Computed values

r2SCAN gives sodium lithium zinc hydride (NaLiZn₂H₆) (C2/c, No. 15) an electron mass (at 4° from c) of 0.23 m_e, an electron mass (along b) of 0.60 m_e and an electron mass (at 4° from the normal to the bc plane) of 1.1 m_e.
r2SCAN predicts that strontium rhodium platinum nitride (Sr₂RhPtN) (P4/mmm, No. 123) has a magnetic moment of 0.00 μB/atom.
r2SCAN gives potassium zinc antimonide (KZnSb) (P6₃/mmc, No. 194) a r2SCAN gap without the coupling of 1.10 eV.
r²SCAN+U gives Fe2Si2O7 (P21/c) a nearest neighbours (Si–O) of 1.60 Å and a nearest neighbours (Fe–O) of 1.83 Å.